1. PbRu2SnO6 [P4/mmm], at 4 GPa: LDA atomic volume 11.5 Å³/atom